Calculated properties

Formula & Symmetry & System & Method & Remark & Surface energy per unit area [J/m²] \\
\hline
TiSi$_{15}$C$_{16}$ & P3m1, no. 156 & (01-12)-oriented surface & r2SCAN & may be polar & 3.20 \\
ordered InSb$_{0.125}$P$_{0.875}$ & P3m1, no. 156 & (11-20)-oriented surface & r2SCAN+rVV10 & - & 0.69 \\
Ag2GaAlSe4 & I-4 & (110) surface & r2SCAN+rVV10 & - & 0.74 \\
MgZrOsSn & F-43m, no. 216 & (210)-oriented surface & r2SCAN & - & 1.47 \\
Ni$_3$C & R-3c, no. 167 & (11-26)-oriented surface, non-spin-polarized & r2SCAN & - & 2.18 \\
LiFe$_2$GaRh$_2$O$_8$ & P4$_3$2$_1$2, no. 96 & (110)-oriented surface & r2SCAN+U & - & 1.62 \\
FeCoNi$_2$ & P4/mmm, no. 123 & (100)-oriented surface & r2SCAN & - & 2.59 \\
VO & P6$_3$/mmc, no. 194 & (20-21)-oriented surface & r2SCAN & - & 1.90 \\